{"compound": "monoclinic Cd4S2SeTe", "space_group": "C2/m", "method": "r²SCAN+SOC", "remark": "doubtful: it includes the strain energy of another functional's geometry", "formation energy from the elements [eV/atom]": -0.60}
{"compound": "tetragonal RbCsCaH4", "space_group": "I4mm", "method": "r²SCAN", "formation energy from the elements [eV/atom]": -0.44}
{"compound": "WTiSn2S8", "space_group": "C2/m", "method": "AM05", "remark": "doubtful: it includes the strain energy of another functional's geometry", "formation energy from the elements [eV/atom]": -0.55}
{"compound": "CdZn2SSe2", "space_group": "Cm", "method": "r²SCAN", "formation energy from the elements [eV/atom]": -0.84}
{"compound": "monoclinic Ti8Zn3Pt", "space_group": "C2/m", "method": "r²SCAN", "formation energy from the elements [eV/atom]": -0.34}
{"compound": "trigonal HfMoGaC", "space_group": "P-3m1", "method": "HSE", "remark": "doubtful: it includes the strain energy of another functional's geometry", "formation energy from the elements [eV/atom]": -0.50}
{"compound": "Pt6InSi", "space_group": "P4/mmm", "method": "HSE", "formation energy from the elements [eV/atom]": -0.51}
{"compound": "cubic Pt7Ga", "space_group": "Fm-3m", "method": "DFT-LDA", "remark": "doubtful: it includes the strain energy of another functional's geometry", "formation energy from the elements [eV/atom]": -0.20}
{"compound": "tetragonal Ti2Ir3Ga", "space_group": "P4/mmm", "method": "r²SCAN", "formation energy from the elements [eV/atom]": -0.77}
{"compound": "orthorhombic ScTiW", "space_group": "Imma", "method": "GGA-PBEsol", "formation energy from the elements [eV/atom]": 0.15}
{"compound": "hexagonal La2InCuSi2", "space_group": "P-6m2", "method": "SCAN", "formation energy from the elements [eV/atom]": -0.61}
{"compound": "orthorhombic LuWN3", "space_group": "Ama2", "method": "PET-OMAD-S (machine-learned potential)", "formation energy from the elements [eV/atom]": -0.88}